Ga6Ta10C in P-31m, Ge on the Ga site (Ge_Ga), 1 in 12 by r²SCAN → substitution energy -0.39 eV
Ba2HgPSb in P21/m, (010) surface, 11.7 Å film by HISS+SOC → computed minimum direct energy gap 1.127 eV
Mo5Ti5Ge3Si3 in Cm, neutral Mo-on-Ti antisite (Mo_Ti) (next to 3 Ge, 1 Mo and 2 Si), 32-atom cell by GGA-PBEsol → DOS near E_F (about ±0.4 eV) 0.624 states/eV per atom
Ca9Sn3O2 in P-3m1, Cd substituting for Ca (14-fold site), 1 in 18 by PBEsol+D3(BJ) (remark: doubtful: it includes the strain energy of another functional's geometry) → substitution energy 2.07 eV